According to r2SCAN, Bi2O9Si3 [P6_3/m, #176] has a cell volume per atom of 13.8 A^3/atom.
According to r2SCAN, Hf2CuSb3 [P-4m2] has a theoretical density of 10.02 g/cc, an E_compound − E_competing phases of 53 meV/atom, an atomization energy per atom of 4.44 eV/atom and a density of states at the Fermi level of 0.49 per eV per atom.
According to HSE06+D3, α-O2Pb [Pbcn, #60] has a magnetic moment per atom of 0.00 μB per atom.
According to our DFT code (r2SCAN), 4H-SiC:Ga ([Ga] = 10^17 cm⁻³, growth temperature 1425 °C, anion share 0.3) has a log10 of the hole concentration in cm⁻³ of 16.60, a solid solubility as log10(atoms/cm³) of 18.24 and a thermodynamic supersaturation of -0.582 eV.
According to r2SCAN, Ba3Tb8CdPd4O20 [I4] (remark: 4f moments left out) has a magnetic moment per atom of 0.00 μB per atom.
According to r2SCAN, CEuPRu2 [Cmcm, #63] has a maximum local moment m_max of 6.51 μB, a magnetic polarization J of 0.00 T, a spin polarization ratio at the Fermi energy (absolute value) of 0.0 % and an energy by which FM order is favored over the best competing order of -8 meV per magnetic atom.
According to r2SCAN, Hf2S6Sc [R-3m, #166] has a magnetic moment per atom of 0.00 μB per atom.
At the r2SCAN+rVV10 level, BrFeO [Pmmn, #59] shows an E_f of -1.25 eV/atom.
At the B3LYP-D3(BJ) level, the CF3NH2···NH2(SiH3) complex shows a Δr(X–H) of the donor of 1.04 pm.
According to PBE, Ba2In3La7N3 [Cmmm, #65] has a magnetic moment per atom of 0.00 μB per atom.
At the r2SCAN level, Gd3IrPd2Sc3 [P-62m, #189] shows a maximum local moment m_max of 7.23 μB, a magnetic polarization J of 1.36 T, a spin polarization ratio at the Fermi energy (absolute value) of 17 % and an energy by which FM order is favored over the best competing order of 51 meV per magnetic atom.
At the BEEF-vdW level, AcGaIrSn2 [P4/nmm, #129] shows an E_f of -0.53 eV/atom.
At the VASP (mBJ) level, a cubic (3C) BP film 10 microns thick with a dopant density of 1 x 10^16 cm^-3 shows a BV of 248 V, a critical field Ec of 0.978 MV/cm and a field at which the electron impact ionization coefficient reaches 10⁴ cm⁻¹ of 1.00 MV/cm.
According to r2SCAN, Cs2GaLi3O4 [Ibam, #72] has a calculated minimum vertical gap between the valence and conduction bands of 4.67 eV.
According to a constant relaxation time in r2SCAN, Cl6CuK2Rh [R-3, #148] (temperature: 600) has an undoped Seebeck coefficient at 600 K of -154 μV/K.
At the r2SCAN level, CaZnSi3O8 [P-1] shows a magnetic moment per atom of 0.00 μB per atom.
As measured, CaHI (P4/nmm) has a density of 3.76 g/cm³ (PbFCl type). According to r2SCAN+rVV10, CaHI [P4/nmm] has a theoretical density of 3.97 g/cc, an E_compound − E_competing phases of -33 meV/atom and an atomization energy per atom of 3.31 eV/atom.
According to our DFT code (PBEsol), Si: the Si(001) surface with 2 Br and 2 Si added, structure 9d54e0 has a ΔE vs. initial structure of 0.59 eV.
At the r2SCAN level, H_{i} in Pd5Zr3 [P4/nmm, #129] shows a binding energy of a single interstitial H atom of 1.04 eV, a change in cell volume induced by one extra hydrogen atom of 2.4 Å^3 and a change in total magnetic moment of the cell on adding one H atom of 0.00 μB.
At the r2SCAN level, the (100) surface of PrFeSi3 [I4mm] shows a surface energy per unit area of 1.18 J/m².
At the r2SCAN+rVV10 level, F6Li2Pb [R-3, #148] shows a me* of 1.03 mₑ.
According to r2SCAN+rVV10, SSbY [I4/mmm, #139] has a theoretical density of 5.68 g/cc, an E_compound − E_competing phases of 39 meV/atom, an atomization energy per atom of 5.03 eV/atom and a density of states at the Fermi level of 0.08 per eV per atom.
According to VASP (PBEsol with hybrid band edges), BAs, doped with 10^19.6 cm⁻³ Be, grown at 900 °C with anion share 0.5 has a log10 of the hole concentration in cm⁻³ of 19.60, an acceptor ionization energy EA of 0.0474 eV, a solid solubility as log10(atoms/cm³) of 19.22 and a thermodynamic supersaturation of 0.182 eV.
At the an optimally tuned hybrid with spin-orbit coupling level, Cl6SnTh [P-6, #174] shows a calculated Eg of 4.93 eV.
According to our DFT code (PBE, 216 sites), the NV⁻ center in 3C-SiC with C at a back site under (−1.3, −2, 0)% strain has a D of 1128 MHz, a zero-field splitting parameter E of 216 MHz, a C-13 Fermi contact constant AFC at C1 of 55.7 MHz and a dipolar part b of the ¹³C hyperfine tensor at C1 of 28.4 MHz.
At the r2SCAN+rVV10 level, Cl4NaY [P2/c, #13] shows an E_f of -2.51 eV/atom.
According to HSE06, B4O7Sr [Pmn2_1, #31] has a calculated minimum vertical gap between the valence and conduction bands of 9.59 eV.
At the r2SCAN level, a Si3W5(001) slab [I4/mcm, #140] shows a surface energy per unit area of 2.43 J/m².
According to r2SCAN, wurtzite BeSe [P6_3mc, #186] has a modulus of rigidity (G) of 56 GPa and a Young's modulus of elasticity of 136 GPa.
According to r2SCAN, a MoSTi(001) slab [P4/nmm, #129] has a surface energy per unit area of 0.09 J/m².
At the HSE06+D3 level, I-Cu2S4W shows a calculated minimum vertical gap between the valence and conduction bands of 2.66 eV, a theoretical density of 5.17 g/cc and an E_compound − E_competing phases of 112 meV/atom.
According to PBEsol, cubic Laves phase LaPt2 has an E_f of -1.07 eV/atom.